DFT results

r²SCAN predicts that MoW2Ti3B4 [Amm2, no. 38] has a mean Bader basin volume (Ti) of 9.2 Å³, a mean Bader basin volume (W) of 15.4 Å³, a mean Bader basin volume (Mo) of 14.0 Å³ and a mean Bader basin volume (B) of 10.1 Å³.
r²SCAN predicts that Mo2PbSrO8 [I-4m2, no. 119] has a formation energy of -2.33 eV/atom.
HSE06 gives Pd2MgF8 [C2/m, no. 12] a computed least direct gap of 3.18 eV.
r2SCAN+rVV10 gives In2ZnTe2Se2 [C2, no. 5] a formation energy of -0.59 eV/atom.
r2SCAN+U gives NpBa3NaO6 [R-3c, no. 167] an energy above hull of 0.0 meV/atom and a density of 6.50 g/cm³.
r²SCAN gives FePt5 [Amm2] a magnetisation of 0.67 T and a spin polarisation at Fermi level of -21 %.
r²SCAN gives Sr3Cu2Fe2O5S2 [I4/mmm] a field gradient Vzz (S) of 1.39 ×10²¹ V/m², a field gradient's asymmetry (S) of 0.00, a quadrupole coupling size (S) of 2.34 MHz and a highest NQR line (S) of 1.17 MHz.
r²SCAN predicts that InPtNiSc [F-43m, no. 216] has an elastic constant (C11) of 172 GPa, an elastic constant (C12) of 131 GPa and an elastic constant (C44) of 76.1 GPa.
r²SCAN predicts that Pt6ScY [P4/mmm, no. 123] has an interband ε2 (0.5 eV) of 18, an interband ε2 (0.75 eV) of 19, an interband ε2 (1 eV) of 21, an interband ε2 (1.25 eV) of 23, an interband ε2 (1.5 eV) of 16 and an interband ε2 (2 eV) of 26.
r²SCAN gives ReTmNa2N4 [Pmn21, no. 31] a mean electron effective mass of 2.60 m_e.
r²SCAN predicts that Zn11Zr3 [Immm, no. 71] (remark: metallic, and in good metals electrons carry most of the heat) has a bulk over shear modulus of 2.11, a longitudinal sound speed of 4.97 km/s, a transverse sound speed of 2.68 km/s, a mean sound speed of 2.99 km/s, a Debye temperature of 355 K and a minimum lattice thermal conductivity of 0.91 W/(m K).
r2SCAN+rVV10 predicts that C3H3BrN2 [P21/c, no. 14] has a mean Bader basin volume (C) of 9.3 Å³, a mean Bader basin volume (H) of 4.9 Å³, a mean Bader basin volume (N) of 15.5 Å³ and a mean Bader basin volume (Br) of 36.2 Å³.
r2SCAN + spin-orbit coupling gives Zn4P6Se18 [C2/m, no. 12] a r2SCAN gap with the coupling of 1.11 eV.
r2SCAN+rVV10 predicts that HgCe3K3Se8 [C2/m, no. 12] has an electrons per atom (filled shells, K 3p) of 6.0, a band centre from the Fermi level (filled shells, K 3p) of -13.79 eV, an electrons per atom (filled shells, Ce 5d) of 2.0, an electrons per atom (filled shells, Ce 4f) of 1.1, a band centre from the Fermi level (filled shells, Ce 4f) of -0.86 eV and an electrons per atom (filled shells, Hg 5d) of 9.9.
r2SCAN+rVV10 gives RbMn3Sb5 [P6/mmm] a plasma frequency of 3.64 eV, a rms Fermi velocity of 5.80 ×10⁵ m/s, a resistivity times mean free path of 23.6 ×10⁻¹⁶ Ω m², a lowest plasma frequency of 0.37 eV, a highest plasma frequency of 4.45 eV and a resistivity times mean free path along best axis of 15.8 ×10⁻¹⁶ Ω m².
HSE06 gives TiGeVO6 [P42nm] a sizes of the largest moments within atomic spheres (V) of 0.81 μB.